Calculated properties

Calculations on Ag2AsBaPSr in Imm2, #44 with HSE (remark: doubtful: it includes the strain energy of another functional's geometry) yield an alloy formation enthalpy from the P-6m2 parent compounds Sr2Ag2PAs and Ba2Ag2PAs of 8.463 meV atom⁻¹.